Calculated properties

ωB97M-V/SMD//B3LYP-D4 with no outer waters predicts that [As(C3H3O4)2(OH)4]⁻ dissolved in water (octahedral, singlet, ligand bound by 2 carboxyl O, protonated at carboxyl O ×2; ligand, in any protonation state: malonate) has an IAO net charge q(As) of 2.09 e, a mean intrinsic atomic orbital charge per malonate ligand of -0.59 e, a mean partial charge per coordinated hydroxide in the intrinsic atomic orbital basis of -0.48 e and a charge of the most positive hydrogen atom in the intrinsic atomic orbital basis of 0.436 e.